{"formula": "Cu2Al3", "sg": "P-3m1, no. 164", "case": "-2% isotropic strain within the (0001) plane", "xc": "PET-MAD-S 1.6 (machine-learned potential)", "strain-induced change in total energy [meV atom⁻¹]": 9.406, "average in-plane stress (σxx + σyy)/2 (tensile > 0) [GPa]": -5.274}
{"formula": "L12 ScAl3", "sg": "Pm-3m", "case": "-4.5% biaxial strain in the (110) plane, other dimensions held", "xc": "PET-OMAD-S (machine-learned potential)", "strain-induced change in total energy [meV atom⁻¹]": 50.66, "average in-plane stress (σxx + σyy)/2 (tensile > 0) [GPa]": -11.95}
{"formula": "LiBGeO4", "sg": "I-4, no. 82", "case": "+0.8% isotropic strain within the (001) plane", "xc": "DFT-PBEsol", "strain-induced change in total energy [meV atom⁻¹]": 0.363, "average in-plane stress (σxx + σyy)/2 (tensile > 0) [GPa]": 1.047}
{"formula": "löllingite (iron diarsenide)", "case": "-3% uniaxial deformation along [100]", "xc": "DFT-PBEsol", "strain-induced change in total energy [meV atom⁻¹]": 11.95, "uniaxial stress (tension positive) [GPa]": -8.584}
{"formula": "half-Heusler ScNiSb", "sg": "F-43m", "case": "+2.25% biaxial strain in the (001) plane, other dimensions held", "xc": "vdW-DF-cx", "strain-induced change in total energy [meV atom⁻¹]": 15.80, "average in-plane stress (σxx + σyy)/2 (tensile > 0) [GPa]": 5.463}
{"formula": "GaBP2", "sg": "P3m1, no. 156", "case": "+2% isotropic strain within the (0001) plane", "xc": "DFT-PBE", "strain-induced change in total energy [meV atom⁻¹]": 9.557, "average in-plane stress (σxx + σyy)/2 (tensile > 0) [GPa]": 4.555}
{"formula": "Al2PAs", "sg": "P-4m2", "case": "+3% biaxial strain in the (001) plane", "xc": "PET-MAD-S 1.6 (machine-learned potential)", "strain-induced change in total energy [meV atom⁻¹]": 13.19, "average in-plane stress (σxx + σyy)/2 (tensile > 0) [GPa]": 3.179}
{"formula": "AlBAs2", "sg": "R3m", "case": "+1.6% biaxial strain in the (0001) plane", "xc": "PBEsol+D3(BJ)", "strain-induced change in total energy [meV atom⁻¹]": 5.035, "average in-plane stress (σxx + σyy)/2 (tensile > 0) [GPa]": 2.904}
{"formula": "lithium niobite (LiNbO2)", "case": "+1.5% isotropic strain within the (0001) plane", "xc": "DFT-PBEsol", "strain-induced change in total energy [meV atom⁻¹]": 6.592, "average in-plane stress (σxx + σyy)/2 (tensile > 0) [GPa]": 7.807}
{"formula": "AlB2-type scandium diboride", "case": "+1.6% (10-10) biaxial strain, out-of-plane dimension fixed", "xc": "CHGNet 0.3.0 (machine-learned potential)", "strain-induced change in total energy [meV atom⁻¹]": 7.687, "average in-plane stress (σxx + σyy)/2 (tensile > 0) [GPa]": 6.551}
{"formula": "B2 ScRu", "case": "+0.5% isotropic strain within the (001) plane", "xc": "PET-MAD-S 1.6 (machine-learned potential)", "strain-induced change in total energy [meV atom⁻¹]": 0.758, "average in-plane stress (σxx + σyy)/2 (tensile > 0) [GPa]": 1.377}
{"formula": "TiMoN2", "sg": "Imm2, no. 44", "case": "-0.8% isotropic strain within the (001) plane", "xc": "DFT-PBE", "strain-induced change in total energy [meV atom⁻¹]": 3.216, "average in-plane stress (σxx + σyy)/2 (tensile > 0) [GPa]": -6.305}
{"formula": "InAlP2", "sg": "P-4m2", "case": "-3.6% uniaxial strain along [100]", "xc": "GFN1-xTB (tight binding)", "strain-induced change in total energy [meV atom⁻¹]": 8.455, "uniaxial stress (tension positive) [GPa]": -3.220}
{"formula": "2H-zinc sulphide", "case": "+1% isotropic strain within the (0001) plane", "xc": "Stillinger-Weber (force field)", "strain-induced change in total energy [meV atom⁻¹]": 1.140, "average in-plane stress (σxx + σyy)/2 (tensile > 0) [GPa]": 0.916}
{"formula": "PbFCl-type lanthanum fluoride sulfide", "case": "+3% (001) biaxial strain, out-of-plane dimension fixed", "xc": "PET-MAD-S 1.6 (machine-learned potential)", "strain-induced change in total energy [meV atom⁻¹]": 21.61, "average in-plane stress (σxx + σyy)/2 (tensile > 0) [GPa]": 5.619}
{"formula": "hcp lithium metal", "sg": "P6_3/mmc, no. 194", "case": "-1.5% uniaxial deformation along [0001]", "xc": "revPBE+D3(BJ)", "remark": "doubtful: the k-mesh, or the interpolation on it, may be too coarse", "strain-induced change in total energy [meV atom⁻¹]": 1.121, "uniaxial stress (tension positive) [GPa]": -0.570}
{"formula": "zinc-blende gallium(III) arsenide", "sg": "F-43m, no. 216", "case": "+3% uniaxial deformation along [001]", "xc": "PET-OMAD-S+D3(BJ) (machine-learned potential)", "strain-induced change in total energy [meV atom⁻¹]": 4.376, "uniaxial stress (tension positive) [GPa]": 2.194}
{"formula": "CdCl2", "sg": "R-3m", "case": "+0.8% uniaxial strain along [11-20]", "xc": "PBE+D3(BJ)", "strain-induced change in total energy [meV atom⁻¹]": 0.130, "uniaxial stress (tension positive) [GPa]": 0.332}
{"formula": "rock-salt barium selenide", "case": "-3% uniaxial deformation along [111]", "xc": "rev-vdW-DF2", "strain-induced change in total energy [meV atom⁻¹]": 4.300, "uniaxial stress (tension positive) [GPa]": -1.192}
{"formula": "AlBN2", "sg": "P-4m2, no. 115", "case": "under +1.5% shear between [001] and [100]", "xc": "DFT-r2SCAN", "strain-induced change in total energy [meV atom⁻¹]": 1.258, "τ [GPa]": 3.325}
{"formula": "magnesium silicide (Mg2Si)", "sg": "Fm-3m, no. 225", "case": "+1.2% uniaxial deformation along [111]", "xc": "rSCAN", "strain-induced change in total energy [meV atom⁻¹]": 1.091, "uniaxial stress (tension positive) [GPa]": 1.371}
{"formula": "AlBP2", "sg": "P3m1, no. 156", "case": "-0.5% isotropic strain within the (11-20) plane", "xc": "PET-OMat-S (machine-learned potential)", "strain-induced change in total energy [meV atom⁻¹]": 0.698, "average in-plane stress (σxx + σyy)/2 (tensile > 0) [GPa]": -1.367}
{"formula": "beta-cobalt aluminide", "case": "+0.8% isotropic strain within the (001) plane", "xc": "EAM (force field)", "strain-induced change in total energy [meV atom⁻¹]": 0.269, "average in-plane stress (σxx + σyy)/2 (tensile > 0) [GPa]": 0.429}
{"formula": "tetragonal BaO2", "sg": "I4/mmm", "case": "+1.2% biaxial strain in the (001) plane", "xc": "DFT-r2SCAN", "strain-induced change in total energy [meV atom⁻¹]": 2.299, "average in-plane stress (σxx + σyy)/2 (tensile > 0) [GPa]": 2.114}
{"formula": "BeZnSeTe", "sg": "P3m1, no. 156", "case": "-1.5% isotropic strain within the (0001) plane", "xc": "PET-MAD-S 1.6 (machine-learned potential)", "strain-induced change in total energy [meV atom⁻¹]": 4.281, "average in-plane stress (σxx + σyy)/2 (tensile > 0) [GPa]": -2.076}
{"formula": "purple plague (AuAl2)", "case": "+2% (001) biaxial strain, out-of-plane dimension fixed", "xc": "SevenNet-l3i5 (machine-learned potential)", "strain-induced change in total energy [meV atom⁻¹]": 9.455, "average in-plane stress (σxx + σyy)/2 (tensile > 0) [GPa]": 3.884}
{"formula": "CsO", "sg": "Immm", "case": "-1.2% biaxial strain in the (001) plane", "xc": "DFT-PBEsol", "strain-induced change in total energy [meV atom⁻¹]": 1.474, "average in-plane stress (σxx + σyy)/2 (tensile > 0) [GPa]": -0.637}
{"formula": "TiAl3-type NbGa3", "case": "-0.75% isotropic strain within the (001) plane", "xc": "PET-OMat-S (machine-learned potential)", "strain-induced change in total energy [meV atom⁻¹]": 1.748, "average in-plane stress (σxx + σyy)/2 (tensile > 0) [GPa]": -2.307}
{"formula": "alpha-AlF3", "sg": "R-3c", "case": "-1.5% biaxial strain in the (0001) plane", "xc": "BLYP", "strain-induced change in total energy [meV atom⁻¹]": 1.128, "average in-plane stress (σxx + σyy)/2 (tensile > 0) [GPa]": -0.874}
{"formula": "TiSiC2", "sg": "P3m1, no. 156", "case": "+2.25% uniaxial deformation along [11-20]", "xc": "DFT (LDA)", "strain-induced change in total energy [meV atom⁻¹]": 4.216, "uniaxial stress (tension positive) [GPa]": 5.197}
{"formula": "B2 ScAg", "sg": "Pm-3m", "case": "+1% uniaxial strain along [001]", "xc": "PET-OMAD-S (machine-learned potential)", "strain-induced change in total energy [meV atom⁻¹]": 0.267, "uniaxial stress (tension positive) [GPa]": 0.442}
{"formula": "delafossite CuAlO2", "sg": "R-3m", "case": "+1% biaxial strain in the (0001) plane, other dimensions held", "xc": "DFT-PBEsol", "strain-induced change in total energy [meV atom⁻¹]": 1.783}